Calculated properties

- GaWCl6 (space group Pm): r2SCAN+D4 magnetic moment 0.00 μB per atom
- monoclinic Ba<sub>2</sub>P<sub>2</sub>S<sub>6</sub> (space group P2<sub>1</sub>/c): r2SCAN+rVV10 ΔE<sub>rxn</sub> for S(s) loss 1.06 eV per S atom, first-step mass loss due to S release 24.2 %
- monoclinic CrV<sub>2</sub>O<sub>7</sub> (space group C2): r2SCAN+U magnetic moment 0.20 μB per atom
- K2PdPb4 (space group I4/mcm): r2SCAN+rVV10 average volume per atom 36.3 Å³/atom
- cubic K<sub>2</sub>CuIO<sub>6</sub> (space group Fm-3m): r²SCAN volumetric mass density 4.94 g cm⁻³, decomposition energy (negative if stable) 161 meV atom⁻¹, atomization energy per atom 3.21 eV atom⁻¹, Fermi-level density of states 0.43 per eV per atom
- rhombohedral LiLuO<sub>2</sub> (space group R-3m): PBE formation enthalpy -2.81 eV atom⁻¹
- TlCN (space group R3m): HSE06 theoretical bandgap 3.21 eV
- orthorhombic AuInSe<sub>2</sub> (space group Pccm): HSE06 theoretical bandgap 1.83 eV
- hexagonal BaFe<sub>2</sub>O<sub>4</sub> (space group P6<sub>3</sub>22): r2SCAN+U maximum altermagnetic spin splitting 0.05 eV, energy of the lowest non-altermagnetic order relative to the lowest altermagnetic order 73.2 meV per magnetic atom
- monoclinic MnTaO<sub>3</sub>F (space group Cc), transition: Néel: r2SCAN+U fit to orders θ<sub>CW</sub> (fit to energies of magnetic configurations) -61 K
- orthorhombic K<sub>2</sub>TiO<sub>3</sub> (space group Cmcm): r2SCAN+rVV10 formation enthalpy -2.70 eV atom⁻¹; vs lab value: formation enthalpy -1610 kJ/mol
- orthorhombic Cu(IO<sub>3</sub>)(OH) (space group Pnma): r²SCAN maximum altermagnetic spin splitting 0.14 eV, mean altermagnetic spin-splitting energy ⟨ΔE⟩ 0.020 eV, energy of the lowest non-altermagnetic order relative to the lowest altermagnetic order 0.4 meV per magnetic atom
- triclinic RbBa<sub>2</sub>Nb<sub>3</sub>O<sub>10</sub> (space group P1): r²SCAN formation enthalpy -3.01 eV atom⁻¹
- Na2Ga3H11 (space group Pm): r²SCAN magnetic moment 0.00 μB per atom
- hexagonal Pd<sub>2</sub>V<sub>3</sub>TeS<sub>6</sub> (space group P-62m): r²SCAN volumetric mass density 5.69 g cm⁻³, decomposition energy (negative if stable) 101 meV atom⁻¹, atomization energy per atom 4.35 eV atom⁻¹, Fermi-level density of states 0.50 per eV per atom
- cubic NiPdZn<sub>2</sub> (space group Fm-3m): r²SCAN formation enthalpy -0.37 eV atom⁻¹